DFT results

rev-vdW-DF2 run on CdSnO2 (No. 99), lattice parameters set to PbSnO2 values finished: frequency of the lowest Γ-point optical mode (negative values denote imaginary frequencies) = 112.5 cm^-1
RPBE run on SnSiC2 (P3m1), -2.4% biaxial strain in the (0001) plane finished: calculated minimum vertical band gap = 1.337 eV